DFT results

Crystal & Space group & System & Functional & Remark & Surface energy [J/m²] & expt. \\
\hline
Ag2Al5 (11-20) & R-3m & slab thickness = 5.7 Å & GGA-PBEsol & doubtful: the cells may differ in a second way, such as a distortion that only some of them made, so their differences needn't come from the stated change & 1.04 & - \\
alpha-elemental iron (110) & - & slab thickness = 11.9 Å & EAM (force field) & - & 1.65 & Fe (Im-3m): mean surface energy = 1.95 J/m² \\